Calculated properties

r2SCAN+rVV10 with HSE06 band edges gives aluminum replacing magnesium in Mg3SeTe2 in Cc, #9 (site 4a at 0.01 0.24 0.52) a no. of unpaired e⁻ (charge +1) of 0.00, a no. of unpaired e⁻ (charge 0) of 1 and a no. of unpaired e⁻ (charge -1) of 0.00. r2SCAN+rVV10 with HSE06 band edges gives chromium replacing magnesium in ordered MgSe0.75S0.25 in Pmn21, #31 (site 2a at 0 0.15 0) a no. of unpaired e⁻ (charge +2) of 2, a no. of unpaired e⁻ (charge +1) of 3, a no. of unpaired e⁻ (charge 0) of 4 and a no. of unpaired e⁻ (charge -1) of 5. r2SCAN with HSE06 band edges predicts that antimony replacing germanium in GeLi4O4 in Cmcm, #63 has a no. of unpaired e⁻ (charge +1) of 0.00, a no. of unpaired e⁻ (charge 0) of 1 and a no. of unpaired e⁻ (charge -1) of 0.00. r2SCAN+rVV10 with HSE06 band edges gives interstitial selenium in ordered CdTe0.75Se0.25 in Pmm2, #25 a no. of unpaired e⁻ (charge +1) of 1 and a no. of unpaired e⁻ (charge 0) of 0.00. r2SCAN with HSE06 band edges gives an indium antisite on the molybdenum site in In2MoO6 in P42/mnm, #136 a no. of unpaired e⁻ (charge 0) of 1, a no. of unpaired e⁻ (charge -1) of 0.00, a no. of unpaired e⁻ (charge -2) of 1 and a no. of unpaired e⁻ (charge -3) of 0.00. r2SCAN with HSE06 band edges predicts that Ga on Y's site in cubic Y2O3 in Ia-3 (site 8a at 0 0 0) has a no. of unpaired e⁻ (charge +3) of 1, a no. of unpaired e⁻ (charge +2) of 0.00, a no. of unpaired e⁻ (charge +1) of 1, a no. of unpaired e⁻ (charge 0) of 0.00 and a no. of unpaired e⁻ (charge -2) of 0.00. r2SCAN with HSE06 band edges predicts that magnesium replacing yttrium in N5Si3Y in P212121, #19 (remark: further charges may be stable) has a no. of unpaired e⁻ (charge 0) of 1 and a no. of unpaired e⁻ (charge -1) of 0.00. r2SCAN with HSE06 band edges gives Mn on Ti's site in Bi12TiO20 in I23 a no. of unpaired e⁻ (charge +3) of 0.00, a no. of unpaired e⁻ (charge +2) of 1, a no. of unpaired e⁻ (charge +1) of 2 and a no. of unpaired e⁻ (charge -2) of 5. r2SCAN with HSE06 band edges gives an aluminum vacancy in AlGaS4Sr in P4/nbm, #125 (remark: further charges may be stable) a no. of unpaired e⁻ (charge +3) of 0.00, a no. of unpaired e⁻ (charge +2) of 1, a no. of unpaired e⁻ (charge +1) of 0.00, a no. of unpaired e⁻ (charge -1) of 0.00, a no. of unpaired e⁻ (charge -2) of 1 and a no. of unpaired e⁻ (charge -3) of 0.00. r2SCAN+rVV10 with HSE06 band edges predicts that chlorine replacing oxygen in O5PdSe2 in C2/c, #15 (site 8f at 0.13 0.23 0.13) has a no. of unpaired e⁻ (charge +1) of 0.00, a no. of unpaired e⁻ (charge 0) of 1 and a no. of unpaired e⁻ (charge -1) of 0.00. r2SCAN with HSE06 band edges gives a bismuth antisite on the tellurium site in chekhovichite (Bi2O11Te4) (site 4e at 0.18 0.64 0.07) a no. of unpaired e⁻ (charge 0) of 1 and a no. of unpaired e⁻ (charge -1) of 0.00. r2SCAN with HSE06 band edges gives Si on V's site in LaVO4 in P21/c (remark: further charges may be stable) a no. of unpaired e⁻ (charge 0) of 1 and a no. of unpaired e⁻ (charge -1) of 0.00. r2SCAN with HSE06 band edges gives iridium replacing tantalum in B-O5Ta2 in C2/c, #15 a no. of unpaired e⁻ (charge -2) of 0.00. r2SCAN with HSE06 band edges gives La on Ca's site in Ca2BiO2(AsO4) in Cmc21 a no. of unpaired e⁻ (charge +1) of 0.00, a no. of unpaired e⁻ (charge 0) of 1 and a no. of unpaired e⁻ (charge -1) of 0.00. r2SCAN with HSE06 band edges gives carbon replacing nitrogen in wurtsalt N2ZnZr (site 1c at 2/3 1/3 0.19) (remark: further charges may be stable) a no. of unpaired e⁻ (charge 0) of 1 and a no. of unpaired e⁻ (charge -1) of 0.00. r2SCAN with HSE06 band edges gives an aluminum vacancy in AlO3Sc perovskite in Pnma, #62 a no. of unpaired e⁻ (charge +3) of 0.00, a no. of unpaired e⁻ (charge +1) of 0.00, a no. of unpaired e⁻ (charge -2) of 1 and a no. of unpaired e⁻ (charge -3) of 0.00.